First-principles data

Calculations on a (11-20) slab of ordered In<sub>0.5</sub>Al<sub>0.5</sub>N in P3m1 (5.0 Å film) with DFT (PBEsol) yield a CBM depth below vacuum of 4.45 eV.